First-principles data

r²SCAN run on HfWO4 (P4/mmm) (remark: doubtful: it includes the strain energy of another functional's geometry) finished: ΔHf = -2.7 eV/atom
PBEsol run on Cu12Sn3Sb (Pmm2) finished: ΔHf = 0.0 eV/atom
PBEsol run on TaW2MoC4 (Amm2) finished: ΔHf = -0.2 eV/atom
LDA run on SnGeSb4Te8 (C2/m) (remark: doubtful: it includes the strain energy of another functional's geometry) finished: ΔHf = 0.0 eV/atom
PBE+D3(BJ) run on Zn2NCl (P3m1) finished: ΔHf = -0.3 eV/atom
LDA run on Ba2CuSe3 (P-6) (remark: doubtful: it includes the strain energy of another functional's geometry) finished: ΔHf = -0.9 eV/atom
PBEsol run on Mo4Se7Te (Cm) finished: ΔHf = -0.6 eV/atom
r²SCAN run on Mg2CdCaS4 (Cm) (remark: doubtful: it includes the strain energy of another functional's geometry) finished: ΔHf = -1.5 eV/atom